Calculated properties

compound	symmetry	system	observed	functional	remark	result
CuInO2 (copper indium oxide)	R3m	(11-20) facet, 7.0-Å-thick slab	-	PBEsol	doubtful: it includes the strain energy of another functional's geometry	surface energy 0.73 J m-2
Al8Pd4Th	C2/m	Ag-for-Pd substitution (Ag_Pd), 1 out of 8	-	r2SCAN	-	ΔE_sub 1.76 eV
GeO8Zr3	I-42m	-	-	HSE06@PBE	-	computed widest band gap in the vicinity of the Fermi level 6.034 eV; computed ε(lowest unoccupied) − ε(highest occupied) 6.034 eV
WC-type molybdenum phosphide	-	Se-for-P substitution (Se_P), biaxial ε_∥ = -0.8% on (0001), 12.5% Se	-	PBE	-	average DOS within approximately ±0.4 eV of the Fermi level 0.387 states/eV per atom
CoNiPd2Si8	Pmmm	-	-	SevenNet-0 (machine-learned potential)	-	average volume per atom 14.8 A^3/atom
As4BrI3W4	Pm	-	-	r2SCAN+D3(BJ)	-	average DOS within approximately ±0.4 eV of the Fermi level 0.422 states/eV per atom; alloy formation enthalpy from the Pm parent compounds WAsI and WAsBr -9.098 meV atom⁻¹
AsGaInP (11-20)	P3m1	8.3-Å-thick slab	-	PBE+D3	doubtful: it includes the strain energy of another functional's geometry	surface energy 0.66 J m-2
zincblende beryllium telluride (1 1 0)	-	9.9-Å-thick slab	bulk BeTe (F-43m): smallest direct gap = 4.1 eV (298 K)	HSE06	-	computed minimum direct energy gap 2.975 eV
Cd2ZnSSe2	I-4m2	-	-	MACE-MPA-0 (machine-learned potential)	-	average volume per atom 26.7 A^3/atom
AgAsCa	P-62m	-	-	PBEsol	-	formation enthalpy -0.81 eV atom⁻¹
CsTlClI	P4mm	(110) surface, 7.0 Å film	-	PET-OMat-S (machine-learned potential)	-	surface energy 0.06 J m-2
C2NNbTaV	Pm	-	-	PBEsol	-	crystal density 9.256 g/cm3; average nearest-neighbor distance 2.068 angstrom; cell length a 5.069 angstrom; lattice constant b 5.741 angstrom; lattice constant c 5.134 angstrom; β angle of the conventional unit cell 119.4 degrees
SSb2Sc2Se2Te3	-	two-dimensional crystal	-	PBEsol	-	E_mix (reference: Sc2Sb2Se3Te3 and Sc2Sb2S3Te3 sheets of the same type) -3.296 meV atom⁻¹
Ge2Bi2S5	Cm	-	-	mBJ	-	directionally averaged hole effective mass (harmonic mean) 0.513 mₑ
Al2CoNi	P4/mmm	-	-	SevenNet-l3i5 (machine-learned potential)	-	formation enthalpy -0.66 eV atom⁻¹
As3Co4SbTi4	P-43m	-	-	PBEsol	-	average volume per atom 14.7 A^3/atom
GeSSe	-	neutral Se-site vacancy (V_Se) in a sheet, in-plane strain ε_xx = ε_yy = -1%, 36 atoms per cell, elemental reference states	-	r2SCAN	doubtful: it includes the strain energy of another functional's geometry	formation energy E_f 0.11 eV
Cl12Cs4Ga2LiNa	R3m	-	-	PBEsol	-	crystal density 3.494 g/cm3; average nearest-neighbor distance 2.644 angstrom; cell length a 7.183 angstrom; lattice constant c 35.94 angstrom; mean bond length at the Li site for 6-fold coordination 2.567 angstrom; mean bond length at the Na site for 6-fold coordination 2.701 angstrom
NaReO4	I41/a	N substituting for O, 6.25% N	-	LDA	-	computed widest band gap in the vicinity of the Fermi level 2.463 eV; computed ε(lowest unoccupied) − ε(highest occupied) 0.183 eV
CoNi2S4	I41/amd	neutral interstitial C (C_i), 28-atom supercell, referenced to the pure elements	-	PBEsol	-	formation energy E_f 3.10 eV
Co3NiSi8	Cmmm	Au-for-Co substitution (Au_Co) (site 2 of 2), 1 out of 6	-	PBEsol	-	average DOS within approximately ±0.4 eV of the Fermi level 0.204 states/eV per atom
GaS (gallium(II) sulfide)	R-3m	two-dimensional crystal, 1 monolayer	-	SevenNet-l3i5+D3(BJ) (machine-learned potential)	-	formation enthalpy -0.68 eV atom⁻¹
Bi2GeTe4	R3m	two-dimensional crystal, 1 monolayer	bulk Bi2GeTe4 (R-3m): band gap = 0.18 eV	rev-vdW-DF2	-	computed minimum direct energy gap 0.638 eV
CuPt-ordered Ga0.5Al0.5As (11-20)	-	8.0-Å-thick slab	-	PBEsol	-	VBM depth below vacuum 5.21 eV
Al3Ga2InP6	Cm	-	-	PBEsol	-	mean bond length at the P site for 4-fold coordination 2.395 angstrom
zincblende cadmium telluride (1 1 0)	-	6.8-Å-thick slab	-	r2SCAN	-	surface energy 0.29 J m-2
ordered Hf0.5Zr0.5C	Pmmn	-	-	PBEsol	-	formation enthalpy -0.97 eV atom⁻¹
CoFe (0 1 0)	Cmmm	8.0-Å-thick slab	-	LDA	doubtful: it includes the strain energy of another functional's geometry	surface energy 2.88 J m-2
CsNaF2	R-3m	(11-20) surface, 7.6 Å film	-	PET-MAD-S 1.6+D3(BJ) (machine-learned potential)	-	surface energy 0.28 J m-2
Hf3SnZr2	Pmm2	Y-for-Zr substitution (Y_Zr) (site 3 of 3), 1 out of 8	-	PBEsol	-	ΔE_sub 0.52 eV
rocksalt cadmium oxide (1 1 0)	-	15.2-Å-thick slab	bulk CdO (Fm-3m): optical gap = 2.5 eV	PBEsol	-	computed bandgap energy 0.00 eV
Ca2NH (calcium nitride hydride)	P-3m1	(10-10) facet, 15.0-Å-thick slab	-	HSE06@PBE	-	computed bandgap energy 1.38 eV